GaIr3Sc2 (P6_3/mmc, hexagonal) by r2SCAN → mean Bader basin volume V_Bader of Sc 10.7 Å³, mean Bader basin volume V_Bader of Ir 21.6 Å³, mean Bader basin volume V_Bader of Ga 12.0 Å³
VTi2Se4 (Cm, monoclinic) by r2SCAN → mean Bader basin volume V_Bader of Ti 10.5 Å³, mean Bader basin volume V_Bader of V 11.1 Å³, mean Bader basin volume V_Bader of Se 27.1 Å³